Calculated properties

DD-PBE0 on HSE06 geometries run on monoclinic ZrO2 (space group P21/c), Mg_Zr-N_O associate, charge +2, spin 1/2, on the O site with 3 Zr at a mean 2.09 Å, about C1 symmetry, nucleus: Zr with 7 O at 2.09 to 2.28 Å, 3.31 Å from the atom with the most spin finished: ⁹¹Zr quadrupole coupling constant CQ = -45.0 MHz, N↑ − N↓ in the atom's Voronoi cell = 0.011 electrons
harmonic transition-state theory on rev-vdW-DF2 run on bond-breaking step CH3OH* → CH2OH* + H* on chlorine-precovered ruthenium (0001), 5.9 Cl nm⁻², surface cell area 1.02 nm² (remark: this method missed its lab check on clean surfaces' barriers) finished: log10 of the forward rate constant in s⁻¹ at 200 °C = 4.5, log10 of the forward rate constant in s⁻¹ at 300 °C = 5.8, log10 of the forward rate constant in s⁻¹ at 400 °C = 6.8, log10 kb (s⁻¹ per site, unit coverages) at 300 °C = 7.6
DD-PBE0 on HSE06 geometries run on diamond cubic Si, Ge_Si-Te_Si associate, charge +1, spin 1/2, about C3v symmetry, nucleus: Si with 4 Si at 2.35 to 2.36 Å, 10.06 Å from the atom with the most spin, mean of 3 alike (remark: probably depends on the cell's size; sensitive to the k-mesh) finished: N↑ − N↓ in the atom's Voronoi cell = 0.005 electrons
LAK on r2SCAN geometries run on amorphous multicomponent oxide with In, Ga and Zn cations in a mole ratio of 3:2:1, In atom (bonded to 5 O; 3.75 Å from the defect) at an O vacancy holding one H (charge +1; as H on metal; the missing O was bonded to 4 In; nearest metals In at 2.0 Å, In at 2.2 Å, In at 2.2 Å, In at 2.3 Å and Ga at 3.3 Å) (remark: such values missed their lab check, which had only other elements; a learned potential made the glass) finished: ¹¹⁵In quadrupole coupling C_Q (eQV_zz/h) = 250 MHz
r2SCAN on HSE06 geometries run on wurtzite AlN, Hf_Al-V_N associate, charge +1, spin 1/2, about Cs symmetry, nucleus: Al with 4 N at 1.87 to 1.90 Å, 5.34 Å from the atom with the most spin, mean of 2 alike (remark: rough, as it's sensitive to the k-mesh; the isotropic part lacks core polarization) finished: isotropic ²⁷Al HFCC = 13.4 MHz, ²⁷Al dipolar hyperfine coupling b (A∥ = a_iso + 2b) = 1.67 MHz
HISS + transition-state theory with r2SCAN prefactors run on a-In-Hf-Zn-O (In:Hf:Zn = 3:1:2) containing an H_i defect, 145-atom supercell, sample 2 (remark: a learned potential made the glass; the activation energy is too high, to judge by measurements on In-Ga-Zn oxides) finished: log10 of the defect diffusion coefficient in cm²/s for charge state +1 at 100 °C = -17.7, log10 of the defect diffusion coefficient in cm²/s for charge state +1 at 200 °C = -14.2, log10 of the defect diffusion coefficient in cm²/s for charge state +1 at 300 °C = -12.0, log10 of the defect diffusion coefficient in cm²/s for charge state +1 at 400 °C = -10.3
r2SCAN run on V2AlC (space group P63/mmc), Os on Al's site (remark: not checked against measurements) finished: Os impurity formation energy, referenced to bulk Os and bulk Al = 0.79 eV
r2SCAN run on amorphous In-Ga oxide (In:Ga = 1:1), 12 O atoms (those within 4 Å of the defect) at interstitial H (charge -1; as H on metal; nearest metals Ga at 1.5 Å, In at 2.3 Å, Ga at 3.2 Å, In at 3.3 Å and Ga at 3.3 Å) (remark: not checked against measurements; a learned potential made the glass; usually not the lowest form at this charge; without the cell's charged background, about 0.2 eV higher per unit of positive charge) finished: average initial-state O 1s core-level binding energy shift relative to the same atoms in the defect-free structure = -0.09 eV
HSE06 run on an As vacancy near the interface of pseudomorphic Al0.25Ga0.75As on GaAs(001), 0.7 Å into the GaAs from interface 1, at a site bonded to 4 Ga (remark: one site in one model; a metastable level; this method missed its lab check; includes rebonding) finished: vertical transition level relative to the valence band maximum of GaAs, q = 0 → -1 = 1.11 eV, reorganisation energy released in charge state -1 after vertical charge transition from 0 = 0.52 eV, vertical transition level relative to the valence band maximum of GaAs, q = -1 → 0 = 0.11 eV, reorganisation energy released in charge state 0 after vertical charge transition from -1 = 0.49 eV, mass-weighted displacement ΔQ between charge states 0 and -1 = 11.7 amu^½ Å
HSE06 band edges on the r2SCAN+rVV10 line-up run on orthorhombic (Pca2_1) Hf0.5Zr0.5O2(001) ferroelectric capacitor with Mo(110) electrodes at zero bias, single-domain ordered alloy 8 cation planes thick, atomically sharp interfaces, body-centered cubic molybdenum strained to the film, top contact with scandium replacing every outermost cation and 1/2 oxygen removed per replaced cation, polarization measured from cubic fluorite and directed toward that contact (remark: this method missed its lab check; the film became distorted at an interface) finished: electron Schottky barrier height with polarization pointing away from the interface = 1.91 eV, electron injection barrier at the electrode to which the polarization points = 1.22 eV, hole Schottky barrier height with polarization pointing away from the interface = 3.84 eV, p-type Schottky barrier with polarisation pointing towards the interface = 4.52 eV
r2SCAN run on amorphous multicomponent oxide with In, Ga and Zn cations in a mole ratio of 10:1:1, In atom (bonded to 5 O; to 6 O without the defect; 2.38 Å from the defect) at an O vacancy with one H 2.5 Å away (charge -1; as H on metal; the missing O was bonded to 3 In and 1 Ga; the metals nearest to the vacant site are Ga at 1.6 Å, In at 2.1 Å, In at 2.2 Å, In at 2.4 Å and In at 3.6 Å) (remark: such values missed their lab check, which had only other elements; a learned potential made the glass; the structure isn't a minimum in HSE06; metals trap two of the electrons, and in HSE06 such forms are almost never as stable as charge +1; the sign means little, as η is near 1) finished: ¹¹⁵In quadrupole coupling C_Q (eQV_zz/h) = 245 MHz, quadrupolar asymmetry = 0.98
r2SCAN+rVV10 run on MgSiO3 in non-crystalline form, reaction Si-O + HBr → Si-Br + H-O of one molecule with one Si-O bond, final state for a typical Si–O bond (1.73 Å), Si coordinated by 4 O, leaving O coordinated by 2 Si and 1 Mg, angles to the bond 120° and 132° (remark: a learned potential made the glass; other bonds change too; the molecule falls apart with no barrier) finished: separation between the Si under attack and the departing O = 3.22 Å, Si–Br distance (attacked atom to the molecule's Br) = 2.29 Å, r(Br_mol···H_transferred) = 1.98 Å, distance between the leaving-group oxygen and the transferring hydrogen = 0.97 Å
HSE06 run on rocksalt MgO, Sc_Mg-H_i associate, charge +1, spin 1/2, about C3v symmetry, nucleus: Mg with 6 O at 2.08 to 2.11 Å, 3.38 Å from the atom with the most spin, mean of 3 alike (remark: this charge is never the stable one) finished: ²⁵Mg quadrupolar coupling constant CQ = -0.99 MHz, η_EFG = 0.12, N↑ − N↓ in the atom's Voronoi cell = 0.003 electrons
r2SCAN run on monoclinic HfO2 (space group P21/c), Lu_Hf-V_O associate, O site with Hf coordination number 3 and average bond distance 2.08 Å, supercell moment 0 μB for charge +1, 1 μB for charge 0, metastable atomic arrangement for charge 0 finished: mass-weighted displacement ΔQ between charge states +1 and 0 = 3.64 amu^½ Å, maximum atomic displacement between charge states +1 and 0 = 0.26 Å
G0W0@ωB97X-D3(BJ)//ωB97X-D3(BJ) run on gaseous Cr(CO)5(SMe2), name: pentacarbonyl(dimethyl sulfide)chromium (remark: not checked against measurements) finished: electron binding energy of occupied level 7, numbered downward from the highest with degenerate levels taken together = 13.7 eV, electron binding energy of occupied level 8, numbered downward from the highest with degenerate levels taken together = 14.2 eV, electron binding energy of occupied level 9, numbered downward from the highest with degenerate levels taken together = 15.0 eV, electron binding energy of occupied level 10, numbered downward from the highest with degenerate levels taken together = 15.0 eV, electron binding energy of occupied level 11, numbered downward from the highest with degenerate levels taken together = 15.3 eV, electron binding energy of occupied level 12, numbered downward from the highest with degenerate levels taken together = 15.4 eV
r2SCAN run on wurtzite ZnO (space group P63mc), Na on Zn's site next to Si on Zn's site, charge +1, C1 symmetry finished: average distance between the defect Si atom and 4 neighboring O atoms = 1.658 Å, net μ_spin = 0 Bohr magnetons
r2SCAN+rVV10//rev-vdW-DF2 run on NH3 adsorbed on Rh(111) precovered with 9.9 CO per nm², 1.01 nm² cell (remark: the same calculation in rev-vdW-DF2 missed its lab check on clean surfaces; the slab's lower magnetic state isn't used) finished: adsorption energy E_ads (negative = bound) = -1.77 eV, ΔΔE_ads vs. clean surface (positive = weaker binding) = -0.51 eV
r2SCAN run on α-Al2O3, F_O-Y_Al associate, energetically preferred configuration in each charge state (remark: not checked against measurements) finished: lowest diagonal component of the elastic dipole tensor in its principal axes, for charge state +1 and a Fermi level at the valence band edge (positive if it swells the crystal) = 19.5 eV, intermediate principal value of the force dipole tensor (elastic dipole, positive for dilation of the crystal) in the +1 charge state, EF at the valence band top = 23.3 eV, maximum eigenvalue of the elastic dipole tensor Pij for q = +1 and EF = E_VBM (positive = expansive) = 25.7 eV
PBEsol run on a-InGaZnO4 (6.9 OH/nm²), band of the rock of CH3 bonded to Si (mixed with the antisymmetric Si-C stretch of CH3 bonded to Si; the 3rd highest in wavenumber of 3 such; one mode per cell) at the reacting site before the step O-H* + O-SiMe2(NMe2)* → (O)2SiMe2* + HNMe2 (earlier: SiMe2(NMe2)2 binds at O-H and loses NMe2 as HNMe2), cell area 1.2 nm² (remark: such values missed their lab check in r2SCAN+rVV10; one small patch, and a learned potential made the glass) finished: vibrational frequency in the harmonic approximation = 666 cm^-1
r2SCAN+rVV10 run on Ge(100)-2×1 saturated with one OH and one H per dimer (OH groups aligned on one side of the row), band of the Ge-O stretch of OH bonded to Ge (3 modes per cell) at the reacting site before the step O-H* + Hf(NEtMe)4 → O-Hf(NEtMe)3* + HNEtMe, cell area 1.3 nm² finished: ⟨d⟩ of the stretching bonds = 1.808 Å, Cartesian harmonic force constant k coupling the two atoms along their bond = 19.1 eV/Å²
rev-vdW-DF2 run on Si(CH3)2 adsorbate on Pt(111) (remark: this method missed its lab check) finished: formation energy taking CH4(g), SiH4(g) and H2(g) as reference states = -1.69 eV
harmonic transition-state theory on optB88-vdW//rev-vdW-DF2 run on elementary step AlH(CH3)2Cl* + NiCl* → AlH(CH3)Cl* + Ni(CH3)Cl* on Al-terminated NiAl(100) (remark: the same calculation in rev-vdW-DF2 missed its lab check on barriers; a bond is so stretched that an adsorbate may be little more than its pieces) finished: log10(kf/s⁻¹) at 200 °C, per site at unit coverages = 7.1, log10(kf/s⁻¹) at 300 °C, per site at unit coverages = 8.1, log10(kf/s⁻¹) at 400 °C, per site at unit coverages = 8.8
r2SCAN run on 2H-WS2 (space group P63/mmc), Nb_W-V_S associate, 2H, expt. lattice, -1 charge state finished: W Bader charge averaged over 2 atoms located 2.5 Å from the center of the defect = 1.08 e, S Bader charge averaged over 2 atoms located 2.5 Å from the center of the defect = -0.76 e, Bader atomic charge at a single S site (distance to defect centre: 2.6 Å) = -0.75 e, S Bader charge averaged over 2 atoms located 3.3 Å from the center of the defect = -0.72 e, W Bader charge averaged over 2 atoms located 3.4 Å from the center of the defect = 1.32 e, S Bader charge averaged over 2 atoms located 3.4 Å from the center of the defect = -0.72 e
PBE0-D3(BJ)/SMD//B3LYP-D4 run on breaking of the In-N bond in a cluster model of InN, InF2(H2O)-NHIn(OH)2(H2O), on reaction with HF in the aqueous phase, extra explicit waters: 3, etchant: 1 M, path: new group binds to the metal first (remark: this method missed its lab check; the change with temperature is unreliable; the metal has fewer neighbors than in many solids, so may react far more easily than its film; the metal may hold too few waters; ωB97M-V's barriers on metals are below measured ones; forms with a further bridge, which can be much lower, were left out) finished: log10 of the per-bond transition state theory rate in s⁻¹ at 80 °C in 1 M etchant = 2.3
r2SCAN molecular dynamics run on GaN(0001), with three Cl for every four top Ga atoms, recoil ejection of Cl from the surface, kick along the outward normal to the Cl atom, which has 2 Cl-Ga bonds to the surface and lies 0.24 Å below the highest atom, 1.05 nm² cell at 0 K (remark: not checked against measurements; the fragment may still share charge with the slab where its flight was stopped; from the kinematics of one elastic head-on hit from behind, so not a sputtering threshold) finished: lowest helium-ion bombardment energy capable of producing the threshold recoil = 12.8 eV, lowest neon-ion bombardment energy capable of producing the threshold recoil = 5.04 eV, lowest argon-ion bombardment energy capable of producing the threshold recoil = 4.68 eV, lowest krypton-ion bombardment energy capable of producing the threshold recoil = 5.58 eV, lowest xenon-ion bombardment energy capable of producing the threshold recoil = 6.96 eV, electron energy at which the maximum energy transfer T_max equals the threshold recoil energy = 70.5 keV
HSE06 run on SiO2 on polar Al0.25Ga0.75N surfaces, Ga atom (bonded to 1 H at 1.88 Å and 4 N at 1.97 to 2.02 Å; bonded to the added H; 3.9 Å into the Al0.25Ga0.75N from the interface at the N face (000-1) of Al0.25Ga0.75N) at interstitial H (charge -1; 4.5 Å into the Al0.25Ga0.75N from the interface at the N face (000-1) of Al0.25Ga0.75N) in a stack (remark: one small model of the interface) finished: ground-state intrinsic atomic orbital (IAO) charge on the gallium atom = 0.82 e
LAK with a full core hole on r2SCAN geometries run on amorphous In-Zn mixed oxide with a molar In-to-Zn ratio of 5:1, O atom (neighbours In at 2.08 Å (which has 5 O), In at 2.12 Å (5 O), In at 2.15 Å (6 O); 3.88 Å from the defect) at an O vacancy (charge 0; the missing O was bonded to 3 In; nearest metals In at 1.6 Å, In at 1.7 Å, In at 2.0 Å and In at 3.8 Å) (remark: such values missed their lab check; a learned potential made the glass) finished: O K-edge XAS onset shift vs. the same atom in the defect-free structure = -0.13 eV, E_centroid(with defect) − E_centroid(without defect) for the same atom's O K-edge absorption = 0.35 eV
r2SCAN (VASP) run on cubic Ag (space group Fm-3m), Sc substituting for Ag at the (111) coherent twin boundary finished: V_rel (far from the fault) = -1.8 Å³
PBEsol run on pristine Mo(110), band of the C-C stretch of CH3 bonded to C (mixed with the rock of CH3 bonded to C; O-C stretch of CH bonded to two C and O; the lower in wavenumber of 2 such; one mode per cell) at the reacting site after the step AlMe2(OiPr) → AlMe(OiPr)* + Me*, cell area 1.1 nm² (remark: the product may have lower forms) finished: ⟨d⟩ of the stretching bonds = 1.508 Å
ωB97M-V/SMD//B3LYP-D4 run on second transition state in the aqueous cleavage of the Si-P bond of SiH2(OH)-PH2 (a cluster model of phosphorus-doped silicon) by NH2O⁻, 3 further explicit waters, etchant at 1 mol/L, associative path; at this point: Si-P breaks finished: Wiberg bond index (WBI) for the Si-P bond to the departing group = 0.20, charge of the central Si in Knizia's intrinsic atomic orbital scheme = 1.30 e, leaving P atom charge (IAO) = -0.71 e
r2SCAN-D4//ωB97X-D3(BJ) run on gas-phase protolysis MoH2(EtCp)2 + N2H4 → MoH2(NH2NH)(EtCp) + EtCpH, EtCpH: 1-ethylcyclopentadiene (remark: the same calculation in ωB97M-V missed its lab check on transition metals' reaction enthalpies) finished: reaction enthalpy ΔHr (298 K) = 130.5 kJ/mol
HSE06 run on HfZrO4 (space group Pc), Al_Hf-Ti_Hf associate, polar orthorhombic phase, Hf and Zr in alternate (001) planes, charge -2, spin 1/2, about C1 symmetry, nucleus: O with 1 Hf at 2.00 Å, 1 Zr at 2.10 Å and 1 Ti at 2.13 Å, 2.13 Å from the atom with the most spin finished: ¹⁷O HFC principal value Aii (lowest in magnitude) = -2.82 MHz, ¹⁷O A-tensor eigenvalue of intermediate magnitude = 3.15 MHz, principal component of A(¹⁷O) with the largest absolute value = 3.47 MHz, core-polarisation term of the isotropic ¹⁷O HFCC = 0.67 MHz